Computed values

an intermediate of the gas-phase ligand exchange ScBr3 + Al(CH3)2Cl → ScBr2Cl + Al(CH3)2Br, singlet, with both the old and the new bonds; ωB97X-D3(BJ); r(Al–Br) for the bond made in the reaction: 2.49 Å; Mayer bond order (MBO) of the Al–Br bond created during the reaction: 0.53
entrance-channel complex of the gas-phase ScBr3 + Al(CH3)3 → Sc(CH3)Br2 + Al(CH3)2Br exchange reaction, singlet state; ωB97X-D3(BJ); r(Al–Br) for the bond made in the reaction: 5.41 Å; Mayer bond order (MBO) of the Al–Br bond created during the reaction: 0.00
transition structure for formation of Nb(C2H5)Br4 and Al(C2H5)2Br via gas-phase ligand exchange of NbBr5 with Al(C2H5)3, step 2 of 2 along the singlet reaction coordinate; ωB97X-D3(BJ); r(Al–Br) for the bond made in the reaction: 2.33 Å; Mayer bond order (MBO) of the Al–Br bond created during the reaction: 0.79
transition structure for formation of SiHBr3 and AlH2Br via gas-phase ligand exchange of SiBr4 with AlH3, step 1 of 2 along the singlet reaction coordinate; ωB97X-D3(BJ); r(Al–Br) for the bond made in the reaction: 2.56 Å; Mayer bond order (MBO) of the Al–Br bond created during the reaction: 0.43
transition structure for formation of MoH(O)2Br and AlH2Br via gas-phase ligand exchange of MoO2Br2 with AlH3, via the spin-singlet route; ωB97X-D3(BJ); incipient Al–Br bond distance: 3.27 Å; Mayer bond order (MBO) of the Al–Br bond being formed: 0.10
gaseous AlBr2Cl; PBE0-D3(BJ); Al–Br(ligand) bond length at the Al centre: 2.223 Å; Al–Cl(ligand) bond length at the Al centre: 2.072 Å; IAO atomic charge at the Al center: 0.90 e; net Bader charge on the Al center: 2.34 e